Simulation summary

hydroxylated monoclinic ZrO2(-111), with 4.5 bridging OH per nm², surface Zr atom (bonded to 6 O, and to N of the adsorbate; 1.6 Å below the adsorbate-free surface's top heavy atom) beside intact adsorbed NH3, coverage 0.75 per nm²
functional: HSE06 ΔSCF on r2SCAN+rVV10 geometries
remark: its lab check passed, but had no case like this; its calibration, in a metal, may not carry over; a bond of the surface opens; less sure for a transition metal in a compound
Zr 3d5/2 core ionization energy (relative to the vacuum level of the surface with no adsorbate, calibrated using one experimental peak): 185.77 eV